First-principles data

We ran BEEF-vdW on TiNbAl2 (P4/mmm) ((3,3) superlattice) (remark: doubtful) and found that its polycrystalline shear modulus in the Voigt-Reuss-Hill approximation is 72.07 GPa, its polycrystalline Young's modulus (Hill) is 182.8 GPa, its ν (Hill average) is 0.268, its longitudinal wave speed cL in a polycrystal is 6.814 km/s, its polycrystalline shear wave velocity is 3.836 km/s and its Debye temperature derived from elastic moduli is 499.0 K.

When Mg2TiVIr2Zn2 (Pmn2_1) ((2,2) superlattice) is calculated with PBEsol, the ΔEf is -0.33 eV atom⁻¹.

We ran SevenNet-l3i5 (machine-learned potential) on CrFeNi8 (P4/n) ((2,2) superlattice) and found that its volume is 10.9 Å³ per atom.

When a nanosheet of Ti2PSe2 (parallel-stacked bilayer, Se on top of Ti) is calculated with LDA (remark: doubtful), the work function is 5.58 eV.

When CdZnS2 (R3m) is calculated with PBEsol, the ΔEf is -0.69 eV atom⁻¹.

When HfVSe2S2 (P-3m1) ((2,2) superlattice) is calculated with rVV10, the volume is 21.6 Å³ per atom.

We ran PET-MAD-S 1.6 (machine-learned potential) on VW2Si3C6 (P3m1) and found that its polycrystalline shear modulus in the Voigt-Reuss-Hill approximation is 106.4 GPa, its polycrystalline Young's modulus (Hill) is 275.8 GPa, its stiffness matrix element C11 is 369.2 GPa, its stiffness matrix element C12 is 130.2 GPa, its stiffness matrix element C13 is 140.5 GPa and its stiffness matrix element C33 is 481.2 GPa.

We ran PBEsol on Hf2IrPdSi2 (Pmc2_1) ((1,1) superlattice) and found that its volume is 15.6 Å³ per atom.

We ran PBEsol on ordered Mo0.5W0.5N2 (P-6m2) ((1,1) superlattice) and found that its stiffness matrix element C33 is 1010 GPa, its stiffness matrix element C44 is 226.7 GPa, its ν (Hill average) is 0.240, its longitudinal wave speed cL in a polycrystal is 8.249 km/s, its polycrystalline shear wave velocity is 4.823 km/s and its Debye temperature derived from elastic moduli is 754.8 K.

We ran LDA on Mg2SnGeO6 (C2/m) ((1,1) superlattice) and found that its ΔEf is -2.34 eV atom⁻¹.

We ran AM05 on TiTaV2Ge2 (P4mm) and found that its density of electronic states g(E) within roughly 0.4 eV on either side of the Fermi level is 0.537 states/eV per atom.

We ran MACE-MPA-0 (machine-learned potential) on Zr4CoRh (P4/mmm) (1 + 1 superlattice) and found that its polycrystalline shear modulus in the Voigt-Reuss-Hill approximation is 45.53 GPa, its polycrystalline Young's modulus (Hill) is 123.6 GPa, its ν (Hill average) is 0.358, its longitudinal wave speed cL in a polycrystal is 5.185 km/s, its polycrystalline shear wave velocity is 2.441 km/s and its Debye temperature derived from elastic moduli is 306.1 K.